DFT results

- dissociation of adsorbed CF2O into adsorbed CF2 and O on Rh(211): r²SCAN+rVV10//rev-vdW-DF2 (remark: not checked against measurements; the slab's lower magnetic state isn't used) surface reaction energy ΔE, each adsorbate in its own cell -0.14 eV
- rutile GeO2 (P42/mnm), Ni on Ge's site, in its lowest form at each charge: HSE06 (remark: the supercell may bias an open shell's anisotropy; not checked against measurements) sensitivity of the defect formation energy to biaxial tensile strain in the (001) plane, charge state -2, electron chemical potential at the VBM -125 meV/%, slope of defect formation energy vs. tensile strain, uniaxial stress along [100], charge -2, Fermi level at the valence band edge -34 meV/%
- clean (0001) surface of Co, reaction H2 → H* + H* (dissociative adsorption), 0.84 nm² cell: r²SCAN+rVV10 (remark: not checked against measurements) adsorption energy before reaction (negative if bound) -0.33 eV, product energy referenced to the separated reactants -1.28 eV
- gas-phase dissociative electron attachment e⁻ + MgCl(NHtBu) → MgCl⁻ + NHtBu: r²SCAN-D4//ωB97X-D3(BJ) (remark: not checked against measurements) E_th (thermochemical, 0 K) 1.66 eV
- amorphous gallium zinc oxide with an atomic Ga:Zn ratio of 1:2, Zn atom (with a share of the trapped electrons; neighbours O at 1.99, 2.04 and 2.06 Å; nearest metal Ga at 2.57 Å; 1.63 Å from the defect) at an O vacancy (charge 0; the missing O was bonded to 1 Ga and 2 Zn; nearest metals Ga at 1.5 Å, Zn at 1.6 Å, Zn at 2.0 Å, Ga at 3.1 Å and Zn at 3.6 Å): r2SCAN (remark: such values missed their lab check; a learned potential made the glass; the sign means little, as η is near 1) ⁶⁷Zn quadrupolar coupling constant C_Q -8.5 MHz, electric field gradient asymmetry parameter 0.95
- O2 adsorbate on a clean amorphous InGaZnO4 substrate, coverage 0.86 per nm², intact: rev-vdW-DF2//r²SCAN+rVV10 (remark: not checked against measurements; one small patch, and a learned potential made the glass) adsorption energy (negative if bound) -0.19 eV
- 4-cation-layer unsupported (101) slab of anatase TiO2 (space group I41/amd), 2×1 cell, with 2 HCl taken up on each face per 39 Å² cell: PBEsol on r²SCAN+rVV10 geometries (remark: not checked against measurements) surface energy (mean of both faces, relative to the crystal and free HCl at 0 K) -0.3 J m⁻², ΔE_ads per HCl vs. the bare slab (exothermic if negative) -1.032 eV
- gaseous Hf(NH2)2, name: diamidohafnium: ωB97M-V//ωB97X-D3(BJ) (remark: the spin-orbit correction may lower a closed shell slightly too much) Hf 6s weight in the hole orbital created by vertical ionization 63 %, Hf 5d weight in the hole orbital created by vertical ionization 28 %, ionized-orbital character not attributable to occupied free-atom shells (vertical ionization) 5 %, root-mean-square orbital radius r_rms of the electron removed by vertical ionization 1.9 angstrom
- reaction [WO2(C6H6O7)(OH)]⁻(aq) ⇌ [WO2(C6H5O7)(OH)]²⁻(aq) + H⁺(aq), ligand, in any protonation state: citrate: PBE0-D3(BJ)/SMD//B3LYP-D4 with no outer waters and a literature proton hydration energy (remark: the same calculation in ωB97M-V/SMD missed its lab check; the method's mean absolute error on like measurements is 4.1 log units) pKa (25 °C) 0.6
- 5-layer stack of BN in Ab Bc Ca Ac Ba stacking, sites lettered from the bottom, anions in capitals: r²SCAN+rVV10 lattice constant (fixed at the monolayer value) 2.498 angstrom
- corundum (aluminum(III) oxide), substitutional C on the Al site (C_Al), charge +1, C relaxed off the site, no free-carrier scattering, 1e20 defects/cm³, averaged over directions: PBEsol (partly with r²SCAN force constants) + T-matrix and Boltzmann transport (remark: the same calculation in r2SCAN missed its lab check on dopants that give free carriers; the defect's scattering is probably a little low) phonon thermal conductivity at 300 K with mean free paths limited to 20 nm by boundary scattering 10.1 W/m-K, phonon thermal conductivity at 300 K with mean free paths limited to 100 nm by boundary scattering 15.8 W/m-K, phonon thermal conductivity at 300 K with mean free paths limited to 1000 nm by boundary scattering 23.4 W/m-K
- amorphous In-Ga-Zn oxide (In:Ga:Zn = 4:1:1), O atom (bonded to 4 In at 2.15 to 2.39 Å), defect-free, quenched sample 4: r²SCAN with semicore states (remark: such values missed their lab check; a learned potential made the glass) ¹⁷O C_Q 2.77 MHz
- heavily doped InP (F-43m) with 3.12% substitution of P by Se ([Se] = 6.1×10²⁰ cm⁻³), periodic array of neutral dopants, at the undoped r2SCAN+rVV10 lattice, no spin-orbit coupling: LAK on r²SCAN geometries (remark: the same calculation in HSE06 missed its lab check) computed change in the gap between the host-like VBM and CBM on doping -0.028 eV
- hydrogen interstitial (H_i) in a-In-Ga-Zn-O with In:Ga:Zn = 1:1:2, mean over samples: HISS (remark: a learned potential made the glass; not checked against measurements; some of its traps are shallow in r2SCAN, and may ionise in a larger cell) defect level +1/-1 below E_C (positive = below the CBM), with each charge state at its minimum-energy site -0.22 eV
- a-Al2O3 on a-Si3N4, Si atom (bonded to 3 O at 1.62 to 1.65 Å and 1 N at 1.69 Å; 0.1 Å into the amorphous Si3N4 from the interface) in a stack: PBEsol ΔSCF on HSE06 geometries (remark: atoms' shifts narrowly missed their lab check; one small model of the interface; the frozen core made Si's shifts 12% too large in test molecules) Si 2p core-electron binding energy shift (ΔCEBE), with the a-Si3N4 interior average set to zero 1.16 eV, ΔE_B(Si 2p, initial state) relative to the amorphous Si3N4 interior mean 0.61 eV, core-hole screening contribution to the Si 2p shift with respect to the average line in the interior of the amorphous Si3N4 0.55 eV
- (0001) surface of β-Si3N4 bearing 6.0 NH2 and 6.0 NH per square nanometer, band of the antisymmetric N-H stretch of weakly hydrogen-bonded NH2 bonded to Si (5 modes per cell) at the reacting site before the step Mo(CO)6 → Mo(CO)5* + CO, 1.5 nm² cell: r²SCAN+rVV10 (remark: such values missed their lab check in r2SCAN+rVV10; rough for a hydrogen-bonded group) ν_anh (Morse estimate) 3441 cm-1
- gaseous InMe2Br⁻, doublet, anion of: bromodimethylindium: ωB97X-D3(BJ) In–C distance (center to ligand) 2.211 angstrom, In–Br separation 2.655 angstrom, Br–In–C valence angle 102 °, carbon–indium–carbon angle 113 °
- amorphous multicomponent oxide with In, Ga and Zn cations in a mole ratio of 10:1:1, In atom (bonded to 6 O at 2.05 to 2.32 Å), defect-free, quenched sample 1: LAK on r²SCAN geometries (remark: such values missed their lab check, which had only other elements; a learned potential made the glass) ¹¹⁵In C_Q -182 MHz
- gaseous GeMe3(OCH2CF3)⁻, doublet, anion of: trimethyl(2,2,2-trifluoroethoxy)germane: ωB97X-D3(BJ) (remark: the ion is at best metastable) shortest central atom–ligand distance d(Ge–C) 1.983 angstrom, longest Ge–C distance from the central atom to a ligand 2.074 angstrom, Ge–O separation 2.066 angstrom, θ_min(C–Ge–C) 98 °, largest C–Ge–C bond angle 105 °, smallest C–Ge–O valence angle 89 °
- clean (0001) surface of ruthenium, band of the Ru-N stretch of NH bonded to C and Ru (one mode per cell) at the reacting site after the step aniline → NHPh* + H* (aniline dissociates at a bond to H), 1.0 nm² cell: r²SCAN+rVV10 (remark: such values missed their lab check in r2SCAN+rVV10; the product may have lower forms) ν̃_harm 349 cm-1, harmonic wavenumber with deuterium substituted for hydrogen 347 cm-1
- gaseous InHEt, name: ethylhydridoindium: B2GP-PLYP-D3(BJ)//ωB97X-D3(BJ) (remark: not checked against measurements) vertical ionization energy 7.01 eV, adiabatic ionization energy (AIE) 6.08 eV, vertical electron affinity (VEA) 0.83 eV, adiabatic electron affinity E_ea 1.27 eV, anion vertical detachment energy 1.53 eV
- YCo2B2 (I4/mmm, No. 139), averaged over orientations, single crystal with fully diffuse surfaces: PBEsol + a Boltzmann size-effect model (remark: not checked against measurements; its bulk resistivity comes from a calculation that missed its lab check) electrical resistivity at T = 295 K for a square cross-section interconnect line with 5 nm width 43.2 micro-ohm cm, electrical resistivity at T = 295 K for a square cross-section interconnect line with 10 nm width 27.3 micro-ohm cm, electrical resistivity at T = 295 K for a square cross-section interconnect line with 20 nm width 19.3 micro-ohm cm, electrical resistivity at T = 295 K for a square cross-section interconnect line with 50 nm width 14.7 micro-ohm cm
- wz-Al0.67Sc0.33N with a cation-site La concentration of 16.7%, stress-free, one quasi-random Al24Sc16La8N48 cell: r²SCAN+rVV10 (remark: this method missed its lab check) ion-clamped dielectric constant perpendicular to c 5.84, ion-clamped dielectric constant parallel to c 5.95
- H2SO4-induced splitting of the Si–N bond in a water-solvated silicon nitride cluster (Si(NH2)3-N(SiH3)2), 3 further explicit waters, etchant at 1 mol/L, its parts already together, associative path: ωB97M-V/SMD//B3LYP-D4 (remark: this method missed its lab check) electronic energy of the exit-channel complex relative to the separated-reactant asymptote -193.3 kJ/mol
- zinc-blende GaAs (F-43m), Sb on Ga's site, charge +2: HSE06 (remark: from a small supercell, whose images affect the defect strongly) isotropic on-site force constant of Sb 12.2 eV/Å²
- removal of one fluorine atom from an isolated AsF2Cl molecule to leave AsFCl: ωB97M-V//ωB97X-D3(BJ) (remark: not checked against measurements) bond dissociation energy D_0 4.73 eV
- tantalum(III) nitride (Fm-3m, No. 225), random substitution of nitrogen by hydrogen, 5.8 per 100 lattice sites, or 12% of the N sites: PBEsol (remark: the perfect host distorts too) shortest H–H distance 2.88 angstrom, minimum interatomic distance r_min for H-N pairs 2.95 angstrom, minimum interatomic distance r_min for H-Ta pairs 2.01 angstrom, shortest N–N distance 2.78 angstrom, minimum interatomic distance r_min for N-Ta pairs 2.09 angstrom, shortest Ta–Ta distance 2.77 angstrom
- H2O* + Cl* → HCl* + OH* step on the (100) surface of CoSi with mixed Co/Si termination: optB88-vdW//rev-vdW-DF2 (remark: not checked against measurements) surface reaction energy ΔE, each adsorbate in its own cell 0.51 eV
- neutral Kr atom interacting with a neutral Au atom in vacuum, lowest electronic state found, head-on collision, by centre-of-mass energy: scalar-relativistic MP2 (remark: not checked against measurements) minimum approach distance at an energy of 1000 eV 0.707 angstrom, minimum approach distance at an energy of 3000 eV 0.517 angstrom
- freestanding (100)-oriented antipolar Pbca HfO2 thin film with a thickness of 6 cation layers, indexed on a 10.0 × 5.2 × 5.0 Å cell, with 2 HF taken up on each face per 26 Å² cell: r²SCAN+rVV10 (remark: not checked against measurements; sensitive to the arrangement of H) abs(E_vac(top face) − E_vac(bottom face)) 0.00 eV, ionization energy shift with respect to the bare film (referenced to the bulk band edge, average of both faces) 0.13 eV
- one Sn atom filling a single Ta vacancy 4.0 Å beneath the Al-terminated (110) facet of Al3Ta, Sn relaxes off the site: RPBE on rescaled rev-vdW-DF2 geometries (remark: the same calculation in rev-vdW-DF2 missed its lab check on pure metals) Sn-for-Ta substitution energy vs. α-Sn(s) and Ta(s) 2.77 eV
- hafnium zirconate (P2_1, No. 4), substitutional Ta on the Hf site (Ta_Hf), an ordered alloy, with the pure elements as reservoirs: rev-vdW-DF2 with HSE06 band edges (remark: not checked against measurements) defect formation energy at mid-gap 1.64 eV, preferred defect charge q with the electron chemical potential at mid-gap 1 e